DFT results

Q: What does PBEsol give for TiCo4Al3 [I4/mmm]?
A: The volume is 11.6 Å³ per atom.